Formula & Space group & Case & Functional & Remark & Result \\
\hline
Si-I & - & Cu_Si defect, charge 0, spin 1/2, about Cs symmetry, nucleus: Cu with 4 Si at 2.28 to 2.37 Å, part of the defect, 2.37 Å from the atom with the most spin & PBEsol on HSE06 geometries & not the lowest state that a search found; not HSE06's ground state; a mean over unlike nuclei or directions; may be spin-contaminated; sensitive to the k-mesh & Voronoi atomic spin population ρ 0.142 electrons \\
4H-SiC & P63mc & Cr on Si's site, 4H polytype, charge 0, spin 1, on the quasi-cubic site of Si, about C3v symmetry, nucleus: Si with 4 C at 1.88 to 1.90 Å, 3.12 Å from the atom with the most spin, mean of 3 alike & PBEsol on HSE06 geometries & - & Voronoi atomic spin population ρ 0.011 electrons \\
ferroelectric orthorhombic HfO2 & - & V_O-V_O associate, charge +1, spin 1/2, on the O site with 3 Hf at a mean 2.10 Å and the O site with 4 Hf at a mean 2.18 Å, about C1 symmetry, nucleus: Hf with 6 O at 2.04 to 2.22 Å, 6.5 Å from the atom with the most spin & HSE06 & the electron may be partly the host's own & Voronoi atomic spin population ρ 0.096 electrons; s-projected spin magnetization within the atom's PAW sphere 0.002 electrons; p-projected spin magnetization within the atom's PAW sphere 0.003 electrons; N_d↑ − N_d↓ in the atom's PAW sphere 0.042 electrons \\